According to r2SCAN, La₄Li₄SiGe₃ in C2 has a bulk modulus B0 of 51 GPa. According to PET-OMAD-S (machine-learned potential), K₂N₂Cl in C2/m has an E_form of -0.90 eV per atom. At the PBEsol level, Cd₄MgS₄Te in Imm2 shows an E_form of -0.71 eV per atom. According to rVV10, thiourea (CH₄N₂S) phase VI (2 GPa) has a me* of 1.66 m_0. At the r2SCAN+SOC level, SrCaRu₂O₆ in P4/mmm shows a total magnetic moment per atom of 0.42 μB/atom. According to PBEsol, UVC₂ in Pnma ([001] axis strained uniaxially by +2.25%) has a computed bandgap energy of 0.00 eV. At the r2SCAN level, SbTe in Fm3̄m shows a cell volume per atom of 31.2 A^3/atom. According to vdW-DF3-opt1, Zn₂InSb₂ in I4/mmm (ε_biax = -2.4% in the (110) plane) has a cell volume per atom of 23.8 A^3/atom. At the PBEsol level, ordered Cs₀.₅Rb₀.₅H in P4/mmm (under biaxial strain of +2.4% in the (110) plane, other dimensions fixed) (remark: without LO-TO splitting) shows a highest Γ-point phonon frequency of 690 cm^-1. At the optB88-vdW level, Y4SeTe5 in C2/m shows a N(E) within ~0.2 eV of EF of 0.172 states/eV per atom. According to HSE06, HgCoS₂ in R3̄m (remark: doubtful: it includes the strain energy of another functional's geometry) has an E_form of -0.25 eV per atom. At the r2SCAN level, Mn₂CoAl in F4̄3m shows a largest atomic spin magnetic moment of 3.621 μ_B. At the LDA level, Ge₂Ga₂Te₅ in P3̄m1 shows an E_form of -0.15 eV per atom. At the PBEsol level, RbKCo₄Te₄ in C2/m (FM spin arrangement) shows a cell volume per atom of 23.1 A^3/atom. At the r2SCAN level, ZrWCr₄ in Pmma shows a N(E) within ~0.4 eV of EF of 0.972 states/eV per atom. At the r2SCAN level, Ag₂Zn₃Al₃ in R32 shows an E_form of 0.01 eV per atom.